| formula | space group | system | method | remark | on-site IFC of As (softest axis) [eV/Å²] | on-site force constant of As along the intermediate principal axis [eV/Å²] | As self-force constant along the stiffest principal axis [eV/Å²] |
|---|---|---|---|---|---|---|---|
| indium gallium zinc oxide (ZnInGaO4) | No. 160 | substitutional As on the In site, ordered cell, defect charge +2 | DFT-HSE06 | its small supercell probably lowers the symmetry | 24.8 | 30.8 | 30.9 |
| wurtzite GaN | P63mc | As on Ga's site, charge +2 | DFT-PBEsol | - | 30.0 | 31.3 | 31.3 |